Ag₃Ge₅P₆(411) (I-43m) / r2SCAN+rVV10 (remark: perhaps lowered by a distortion) / surface energy σ: 1.1 J m-2